Simulation summary

Ti2Ta2Co [I4/mmm, No. 139], Co_{Ta} (q = 0) defect, 25-atom supercell / BEEF-vdW (remark: doubtful) / net spin magnetisation per cell: 1.693 Bohr magnetons
In5Ga3Se5S3 [P3m1, No. 156], S_{Ga} (q = 0) defect (site 3 of 3), 48-atom supercell / r2SCAN meta-GGA / net spin magnetisation per cell: 1 Bohr magnetons / largest atomic spin magnetic moment: 0.228 Bohr magnetons
Mo2Se3Te [R3m, No. 160], Mo_{Te} (q = 0) defect, 24-atom supercell / DD-PBE0 / net spin magnetisation per cell: 2 Bohr magnetons / largest atomic spin magnetic moment: 1.427 Bohr magnetons
YMnPt6 [P4/mmm, No. 123], V_{Pt} (q = 0) defect (next to 2 Mn, 8 Pt and 2 Y), 32-atom supercell / r2SCAN meta-GGA (remark: doubtful) / net spin magnetisation per cell: 17.83 Bohr magnetons
Ti3Si5C8 [Pm], N substituting for C (site 3 of 8), 1 in 16 / DFT (PBEsol) / net spin magnetisation per cell: 0.981 Bohr magnetons / largest atomic spin magnetic moment: 0.103 Bohr magnetons
Ac3O4I [P4/mmm, No. 123], Se_{I} defect, 1 out of 4 / r2SCAN meta-GGA / net spin magnetisation per cell: 1 Bohr magnetons / largest atomic spin magnetic moment: 0.437 Bohr magnetons
InAlPSb [P1], neutral In vacancy (site 2 of 4), 32-atom cell / rVV10 (remark: doubtful: the moment doesn't fit the electron count, so bands are partly filled on this k-mesh) / net spin magnetisation per cell: 1.881 Bohr magnetons / largest atomic spin magnetic moment: 0.218 Bohr magnetons
Ga7AlTe3Se5 [P3m1, No. 156], Cl_{Se} defect (site 2 of 5), 1 out of 15 / rVV10 (remark: doubtful) / net spin magnetisation per cell: 0.418 Bohr magnetons / largest atomic spin magnetic moment: 0.036 Bohr magnetons